B4 magnesium sulphide by HSE06 → calculated band gap 4.55 eV
SiGe (space group P63mc), -3% biaxial strain in the (11-20) plane by PW91 → calculated band gap 0.00 eV [measured: Si0.5Ge0.5 (alloy, amorphous): optical gap 1.43 eV (film, hydrogenated a-Si,Ge:H, about 50 at.% Ge, magnetron sputtered, Tauc plot)]
monoclinic intermetallic NbW2Mo2 (space group Cm, monoclinic) by r2SCAN → calculated band gap 0.00 eV
tetragonal intermetallic EuPd2Sn2 (space group P4/nmm, tetragonal), biaxially strained by -0.75% in the (100) plane by PBEsol → calculated band gap 0.00 eV
Cu2ScGaO4 (space group Imm2) by SCAN → calculated band gap 1.68 eV
trigonal Mo2S3Te (space group P3m1, trigonal) by GW (G₀W₀@LDA) → calculated band gap 0.77 eV
hexagonal tantalum molybdenum sulfide (TaMoS4) (space group P-6m2, hexagonal) by LDA (VWN) → calculated band gap 0.00 eV
Co3Cu2 (space group P-3m1), +3.6% uniaxial strain along [0001] by r2SCAN → calculated band gap 0.00 eV
orthorhombic Sr2SbNbO6 (space group Amm2, orthorhombic) by PBE0 → calculated band gap 4.60 eV
Mg6ZnO7 (space group R-3m) by PBE → calculated band gap 3.54 eV
tetragonal In3P2Sb (space group I-4m2, tetragonal), at 3 GPa by PBE0 → calculated band gap 1.44 eV
33R-silicon carbide by HSE06 → calculated band gap 2.91 eV [measured: band gap 3.0 eV (33R, 4.2 K)]